DFT results

compound; system; functional; remark; result
reaction Ni(tmeda)Cl2* + Al* → Ni(tmeda)Cl* + AlCl* on Al-terminated NiAl(100); tmeda: tetramethylethylenediamine; harmonic transition-state theory on rev-vdW-DF2; "this method missed its lab check on barriers; the barrier may be too low, as DFT didn't follow the whole path; the barrier may be far too high, as the path may not begin at the reactant's lowest pose"; "log10(kf/s⁻¹) at 200 °C, per site at unit coverages 2.3; log10(kf/s⁻¹) at 300 °C, per site at unit coverages 4.4; log10(kf/s⁻¹) at 400 °C, per site at unit coverages 5.9; base-10 logarithm of the per-site reverse rate constant in s⁻¹ at 300 °C and unit coverages 3.9"
the reaction Al(acac)I2* → Al(acac)I* + I* on Al/Ir-terminated IrAl(110); acac: acetylacetonate; harmonic transition-state theory on RPBE//rev-vdW-DF2; -; "log10 of the forward rate constant in s⁻¹ at 200 °C 11.3; log10 of the forward rate constant in s⁻¹ at 300 °C 11.5; log10 of the forward rate constant in s⁻¹ at 400 °C 11.7; base-10 logarithm of the per-site reverse rate constant in s⁻¹ at 300 °C and unit coverages 4.4; log10 of the probability of reaction per surface impingement from the gas at 300 °C -9.3"
Ni(111) surface reaction step Al(CH3)3Cl(s) + NiCl(s) → Al(CH3)2Cl(s) + Ni(CH3)Cl(s), with (s) denoting an adsorbed surface species; -; harmonic transition-state theory on optB88-vdW//rev-vdW-DF2; "the same calculation in rev-vdW-DF2 missed its lab check on barriers; a bond is so stretched that an adsorbate may be little more than its pieces; the path may rise further; the path may not begin at the reactant's pose; only an estimate, as no saddle converged"; "log10(kf/s⁻¹) at 200 °C, per site at unit coverages 10.8; log10(kf/s⁻¹) at 300 °C, per site at unit coverages 11.1; log10(kf/s⁻¹) at 400 °C, per site at unit coverages 11.3"
the reaction RhCl(CO)2* → RhCl(CO)* + CO* on Si-terminated MnP-type RhSi(011) (axes b < a < c) precovered with 12.6 Si per nm²; 1.58 nm² cell; harmonic transition-state theory on RPBE//rev-vdW-DF2; "the surface itself rearranges; an adsorbed state may be short-lived; it may split as it lands; the search may have missed a lower arrangement of the layer; only an estimate, as no saddle converged; may be too fast, as any rise to the separated fragments isn't counted"; "log10 of the forward rate constant in s⁻¹ at 200 °C 3.8; log10 of the forward rate constant in s⁻¹ at 300 °C 5.6; log10 of the forward rate constant in s⁻¹ at 400 °C 6.8"
reaction SiH2I2* → SiHI2* + H* on Si-terminated CoSi2(111) precovered with 6.3 CH2CHCH2 per nm²; 1.12 nm² of surface per periodic cell; harmonic transition-state theory on optB88-vdW//rev-vdW-DF2; "the same calculation in rev-vdW-DF2 missed its lab check on clean surfaces' barriers; the surface itself rearranges; the layer rearranges into a higher form than its reference, and a lower one may exist; the search may have missed a lower arrangement of the layer; the barrier may be too low, as DFT didn't follow the whole path; may be too fast, as any rise to the separated fragments isn't counted"; "log10 of the forward rate constant in s⁻¹ at 200 °C -6.0; log10 of the forward rate constant in s⁻¹ at 300 °C -2.7; log10 of the forward rate constant in s⁻¹ at 400 °C -0.4; log10 of the probability of reaction per impinging gas molecule at 300 °C, provided the layer does not block it -14.3"
the reaction TaHCp2* → TaH(Cp)* + (Cp)* on N-terminated ε-TaN(10-11); -; harmonic transition-state theory on RPBE//rev-vdW-DF2; an adsorbate's ring lies on the surface, and has nearly left its metal; "log10 of the forward rate constant in s⁻¹ at 200 °C 8.2; log10 of the forward rate constant in s⁻¹ at 300 °C 9.1; log10 of the forward rate constant in s⁻¹ at 400 °C 9.7"
reaction Ti(N(CH3)2)3(Cp)* + H* → Ti(N(CH3)2)2(Cp)* + HN(CH3)2* on Si-terminated C54-TiSi2(111) precovered with 13.2 H per nm²; 1.82 nm² of surface per periodic cell; harmonic transition-state theory on RPBE//rev-vdW-DF2; "the surface itself rearranges; the layer rearranges into a lower form than its reference; the layer has a lower arrangement that the search missed; the barrier may be too high, as the path starts above the reactants' lowest state; the layer rearranges into a higher form than its reference, and a lower one may exist; the search may have missed a lower arrangement of the layer; may include a further rebuilding of the surface; the barrier may be too low, as DFT didn't follow the whole path; a lower path may have been missed; DFT didn't follow the whole path; may be too fast, as any rise to the separated fragments isn't counted"; "log10(kf/s⁻¹) at 200 °C, per site at unit coverages -25.1; log10(kf/s⁻¹) at 300 °C, per site at unit coverages -18.8; log10(kf/s⁻¹) at 400 °C, per site at unit coverages -14.4"
reaction NH* + O* → OH* + N* on Sc/Si-terminated ScSi(010) (axes c < a < b); -; harmonic transition-state theory on optB88-vdW//rev-vdW-DF2; "the same calculation in rev-vdW-DF2 missed its lab check on barriers; a lower minimum lies just before the saddle"; log10(kf/s⁻¹) at 200 °C, per site at unit coverages 11.6